Computed values

formula; system; functional; remark; result
amorphous InGaZnO4 (cooled at 3 K/ps); O atom (neighbours Ga at 1.86 Å (which has 4 O), Ga at 1.88 Å (4 O), Ga at 1.88 Å (4 O)), defect-free, quenched sample 3; r2SCAN ΔSCF; "not checked against measurements; a learned potential made the glass"; O 1s core-level binding energy shift relative to the O average in the defect-free film 0.97 eV
SiO2/4H-SiC stack with (0001) and (000-1) interfaces; "O atom (bonded to 1 C at 1.45 Å and 1 Si at 1.68 Å with an angle of 120°; 4.1 Å from the defect's centre; 0.5 Å into the amorphous SiO2 from the interface at the C face (000-1) of 4H-SiC) at an O vacancy (charge -1; spin moment 1 μB; 1.7 Å into the amorphous SiO2 from the interface at the C face (000-1) of 4H-SiC) in a stack"; r2SCAN ΔSCF on HSE06 geometries; "atoms' shifts narrowly missed their lab check; one small model of the interface; the mean of any spin-split line"; O 1s CLS vs. mean BE inside defect-free a-SiO2 -0.88 eV
0.25 ML O(hcp)/Ru(0001)-(2×2); "O atom (bonded to H and C; donating an H bond to O) of intact adsorbed hexafluoroacetylacetone (enol), coverage 0.99 per nm²"; RPBE ΔSCF on r2SCAN+rVV10 geometries; not checked against measurements; core-level O 1s binding-energy shift (relative to O bonded to H and C in gaseous Hhfac, after adding the adsorbate-free surface's work function) -2.26 eV
amorphous Al2O3 between Ru(0001) electrodes; "O atom (bonded to 3 Al at 1.78 to 1.91 Å; 5.0 Å into the amorphous Al2O3 from the electrode's outer plane) in a stack"; PBEsol ΔSCF on r2SCAN geometries; "atoms' shifts narrowly missed their lab check; one small model of the interface; the stack has a lower, rebuilt form; the shift's zero is unsure by a few tenths of an eV"; "ΔEB(O 1s) relative to the a-Al2O3 average taken 3–5.5 Å from the metal electrode -0.33 eV; O 1s core-level shift in the initial-state approximation with respect to the mean line in the amorphous Al2O3 between 3 and 5.5 Å from the metal -0.40 eV; O 1s final-state shift vs. the mean BE in a-Al2O3 at 3–5.5 Å from the metal 0.07 eV"
amorphous InGaZnO_x (In/Ga/Zn molar ratio 2/1/3); "O atom (neighbours Ga at 1.90 Å (which has 5 O), In at 2.06 Å (4 O), In at 2.18 Å (6 O); 2.57 Å from the defect) at interstitial H (charge -1; as H on metal; nearest metals Zn at 1.7 Å, In at 2.0 Å, Zn at 3.0 Å, In at 3.0 Å and Zn at 3.5 Å)"; HSE06 ΔSCF on r2SCAN geometries; "not checked against measurements; a learned potential made the glass; usually not the lowest form at this charge; without the cell's charged background, about 0.2 eV higher per unit of positive charge"; O 1s core-level binding energy shift relative to the O average in the defect-free film -0.34 eV
amorphous InGaZnO_x (In/Ga/Zn molar ratio 4/2/3); "O atom (of a hydroxyl; neighbours Zn at 2.01 Å (which has 4 O), Zn at 2.05 Å (5 O), In at 2.25 Å (4 O); H at 0.978 Å; 0.98 Å from the defect) at interstitial H (charge -1; as a hydroxyl; nearest metals Zn at 2.3 Å, Ga at 2.5 Å, Zn at 2.6 Å, In at 2.8 Å and Zn at 2.9 Å)"; LAK ΔSCF on r2SCAN geometries; "a learned potential made the glass; it may ionize in a larger cell; metals trap two of the electrons, and in HSE06 such forms are almost never as stable as charge +1; includes a lasting rearrangement of the glass; without the cell's charged background, about 0.2 eV higher per unit of positive charge"; O 1s core-level binding energy shift relative to the O average in the defect-free film 0.96 eV
amorphous In-Ga-Zn oxide (In:Ga:Zn = 10:1:1); "O atom (of a hydroxyl; neighbours In at 2.24 Å (which has 5 O), In at 2.29 Å (6 O), In at 2.34 Å (6 O); H at 0.974 Å; 0.97 Å from the defect) at interstitial H (charge +1; as a hydroxyl; nearest metals In at 2.6 Å, In at 2.7 Å, In at 2.8 Å, Ga at 3.0 Å and In at 3.2 Å)"; HSE06 ΔSCF on r2SCAN geometries; "a learned potential made the glass; without the cell's charged background, about 0.2 eV higher per unit of positive charge"; O 1s core-level binding energy shift relative to the O average in the defect-free film 2.35 eV
α-Al2O3; Au substituting for Al (AuAl), charge -2, atom: O with 3 Al at 1.78 to 1.87 Å, 2.7 Å from the defect; r2SCAN ΔSCF; such values missed their lab check; "binding-energy shift of the O 1s photoemission peak from its position in the defect-free material -1.76 eV; initial-state term of ΔEB(O 1s) (defective minus perfect crystal) -1.73 eV; core-hole screening component of the oxygen 1s XPS chemical shift vs. the defect-free crystal -0.03 eV"
hydroxylated m-HfO2(-111) slab with 2.3 singly coordinated and 2.3 bridge-bonded OH groups per nm² of surface; "O atom (in C2H3O2; bonded to C, and to Hf of the surface; one of 2 alike) of reacted acetic acid (split into C2H3O2 (on Hf) and H (on O)), coverage 0.76 per nm²"; r2SCAN ΔSCF on r2SCAN+rVV10 geometries; "not checked against measurements; other products may be lower"; "O 1s core-level shift with respect to C-bound O in gaseous AcOH -0.96 eV; initial-state term of ΔEB(O 1s) relative to O attached to C in AcOH gas 0.88 eV; O 1s final-state shift (screening part only) vs. C-bonded O in AcOH(g) -1.84 eV"
amorphous InGaZnO_x (In/Ga/Zn molar ratio 5/1/6); O atom (neighbours Zn at 2.05 Å (which has 4 O), In at 2.08 Å (5 O), In at 2.17 Å (6 O), In at 2.18 Å (6 O)), defect-free, quenched sample 1; LAK ΔSCF on r2SCAN geometries; "not checked against measurements; a learned potential made the glass"; O 1s core-level binding energy shift relative to the O average in the defect-free film 0.01 eV
hafnon (HfO4Si); Si vacancy (VSi), charge -4, atom: O with 2 Hf at 1.93 to 1.97 Å, 1.7 Å from the defect; r2SCAN ΔSCF; such values missed their lab check; "binding-energy shift of the O 1s photoemission peak from its position in the defect-free material -3.26 eV; initial-state term of ΔEB(O 1s) (defective minus perfect crystal) -2.70 eV; core-hole screening component of the oxygen 1s XPS chemical shift vs. the defect-free crystal -0.56 eV"
OZn; Nb substituting for Zn (NbZn), charge +3, atom: O with 1 Nb at 1.89 Å and 3 Zn at 2.09 to 2.22 Å, 1.9 Å from the defect; r2SCAN ΔSCF; such values missed their lab check; "binding-energy shift of the O 1s photoemission peak from its position in the defect-free material 2.10 eV; initial-state term of ΔEB(O 1s) (defective minus perfect crystal) 2.27 eV; core-hole screening component of the oxygen 1s XPS chemical shift vs. the defect-free crystal -0.17 eV"